Simulation summary

Within r²SCAN, Hf3Zr2Co2 (space group C2/m) is found to have a single-crystal elastic constant C46 of 2.0 GPa.
Within r2SCAN+rVV10, La4CoCl5 (space group C2/m) is found to have a single-crystal elastic constant C46 of -6.5 GPa.
Within r²SCAN, HfNiRu2B (space group P4/mmm) is found to have a single-crystal elastic constant C11 of 472 GPa, a single-crystal elastic constant C12 of 137 GPa, a single-crystal elastic constant C13 of 128 GPa, a single-crystal elastic constant C33 of 439 GPa, a single-crystal elastic constant C44 of 97.9 GPa and a single-crystal elastic constant C66 of 119 GPa.
Sr11Mg2Si10 (space group C2/m) was studied in r²SCAN, where its single-crystal elastic constant C11 equals 81.4 GPa, its single-crystal elastic constant C12 equals 22.6 GPa, its single-crystal elastic constant C13 equals 24.7 GPa, its single-crystal elastic constant C22 equals 89.5 GPa, its single-crystal elastic constant C23 equals 22.4 GPa and its single-crystal elastic constant C33 equals 84.0 GPa.
Within r2SCAN+rVV10, Ba2CaAl2Sb4 (space group C2/m) is found to have a single-crystal elastic constant C11 of 60.8 GPa, a single-crystal elastic constant C12 of 17.6 GPa, a single-crystal elastic constant C13 of 20.5 GPa, a single-crystal elastic constant C22 of 80.4 GPa, a single-crystal elastic constant C23 of 26.9 GPa and a single-crystal elastic constant C33 of 71.0 GPa.
Within r²SCAN, Ca2Pd2ZnAl (space group Ibam) is found to have a single-crystal elastic constant C44 of 28.0 GPa, a single-crystal elastic constant C55 of 23.2 GPa and a single-crystal elastic constant C66 of 30.1 GPa.
YAu8Al2 (space group C2/m) was studied in r²SCAN, where its single-crystal elastic constant C11 equals 179 GPa, its single-crystal elastic constant C12 equals 124 GPa, its single-crystal elastic constant C13 equals 82.5 GPa, its single-crystal elastic constant C22 equals 187 GPa, its single-crystal elastic constant C23 equals 115 GPa and its single-crystal elastic constant C33 equals 141 GPa.
CaYO2(O2) (space group Cm) was studied in r²SCAN, where its single-crystal elastic constant C44 equals 34.7 GPa, its single-crystal elastic constant C55 equals 42.4 GPa, its single-crystal elastic constant C66 equals 7.8 GPa, its single-crystal elastic constant C15 equals -15.0 GPa, its single-crystal elastic constant C25 equals 14.4 GPa and its single-crystal elastic constant C35 equals 15.8 GPa.